Computed values

formula  space group  functional  formation energy [eV/atom]  measured
BaSr4N2S2  C2/m, no. 12  MACE-MPA-0 (machine-learned potential)  -1.16  -
zinc orthosilicate  Imma, no. 74  GGA-PBEsol  -1.99  Zn2SiO4 (R-3): formation enthalpy = -1636.7 kJ/mol (298 K)
NiLa3O  Pm-3m, no. 221  HSE06 hybrid DFT  -1.00  -
AgV4GaC2  P-6m2, no. 187  GGA-PBEsol  -0.45  -